First-principles data

Calculations on KTa2S4 (space group Pmm2, no. 25) with r²SCAN+rVV10 yield a spin polarisation of the current, negative for the minority spin of 0.0 %, a root-mean-square Fermi velocity of 3.42 10⁵ m/s, a lowest plasma frequency of any direction of 0.33 eV, a resistivity times mean free path of 41.1 10⁻¹⁶ Ω m², a resistivity times mean free path, along the best axis of 19.6 10⁻¹⁶ Ω m² and a highest plasma frequency of any direction of 3.01 eV.

With r²SCAN+rVV10, we obtain for ScI3 (scandium triiodide) (space group P63/mmc, no. 194) a density of 3.95 g/cm³, an energy above competing phases of 143 meV/atom and a cohesive energy of 3.44 eV/atom. When ScI3 (R-3) is measured, the density is 4.7 g/cm³ and the cohesive energy is 3.23 eV per atom (heats of formation).

With DFT-r2SCAN, we obtain for PdCu2H2 (space group P-3m1, no. 164) a volume of 8.8 Å³/atom.

With r²SCAN+rVV10, we obtain for InSeCl (space group Pmmn) an electron effective mass of 0.32 m_e.

Calculations on perovskite NaCoF3 with derived from harmonic phonons (r²SCAN+U, with PBEsol+U's Born charges) yield a harmonic heat capacity per volume at 298 K by r2SCAN+U of 3.10 MJ/(m³·K).

Calculations on Zr3Sn (space group P63/mmc, no. 194) with a learned potential, which relaxed it where DFT didn't yield a volume, as a learned potential alone relaxes it of 21.83 Å³ per atom, a formation energy, as a learned potential alone relaxes it of -0.420 eV per atom and an energy above rivals, as a learned potential alone relaxes it of 29 meV per atom.

With DFT-r2SCAN, we obtain for CsHfF5 (space group P1, no. 1) a volume of 16.6 Å³/atom.

Calculations on As4OS4 (space group C2/c) with r²SCAN+rVV10 yield a magnetic moment of 0.00 μB/atom.

With DFT-r2SCAN, we obtain for RaSr3 (space group Fm-3m, no. 225) a formation energy of 0.03 eV/atom.

With DFT-r2SCAN, we obtain for NaInGe2O6 pyroxene a density of 5.01 g/cm³, an energy above competing phases of -18 meV/atom and a cohesive energy of 4.74 eV/atom.

With r²SCAN+rVV10, we obtain for zinc-blende ZnSe (space group F-43m) a density of 5.33 g/cm³, an energy above competing phases of -494 meV/atom and a cohesive energy of 3.01 eV/atom. As measured, it has a density of 5.264 g/cm³ (cubic, single crystal, 300 K) and a cohesive energy of 119.2 kcal/mol (atomization energy per formula unit).

Calculations on Ca3Cd4 (space group I4/mmm, no. 139) with DFT-PBEsol yield a phonon-limited resistivity at 300 K along the best direction of 14.26 μΩ cm, a ratio of the highest to the lowest resistivity by direction of 1.33, a phonon-limited resistivity at 77 K by Ziman's formula of 3.35 μΩ cm, a rise of the phonon-limited resistivity with temperature at 300 K of 0.34 % per K, a Drude lifetime of the electrons at 300 K of 12.1 fs and a plasma energy in PBEsol of 5.10 eV.